Formula, Case, Theory, Remark, Result
Σ9 (114)[1-10] symmetric tilt grain boundary in bcc Mo, "0 K tensile test normal to the GB at fixed cross section, bicrystal model with 36 sites, 4.5 Å smallest width and 14 Å GB spacing, plane waves up to 450 eV, elongation relative to the clean bicrystal, tension positive", RPBE, not fully relaxed, normal stress σ at a strain of 13.5% 16.9 GPa; normal stress σ at a strain of 15% 15.5 GPa
substitutional Ge at the Σ5(210)[001] symmetric tilt grain boundary in fcc Cu, "1 Ge/(0.14 nm² GB), tension ⊥ GB, T = 0 K, fixed lateral cell, 30-site bicrystal, min. width 3.6 Å, GB–GB distance 12 Å, ε vs. clean bicrystal length, tension > 0", r²SCAN, -, normal stress σ at a strain of 0% -3.8 GPa; normal stress σ at a strain of 3% 2.3 GPa; normal stress σ at a strain of 6% 7.5 GPa; normal stress σ at a strain of 9% 11.5 GPa; normal stress σ at a strain of 12% 13.8 GPa; normal stress σ at a strain of 13.5% 13.8 GPa
Σ7 (321)[-111] symmetric tilt grain boundary in bcc W, "0 K tensile test normal to the GB at fixed cross section, bicrystal model with 60 sites, 5.5 Å smallest width and 13 Å GB spacing, plane waves up to 520 eV, elongation relative to the clean bicrystal, tension positive", r²SCAN, -, normal stress σ at a strain of 0% -0.3 GPa; normal stress σ at a strain of 3% 11.9 GPa; normal stress σ at a strain of 6% 21.6 GPa; normal stress σ at a strain of 9% 29.0 GPa; normal stress σ at a strain of 10.5% 31.8 GPa; normal stress σ at a strain of 11.25% 32.9 GPa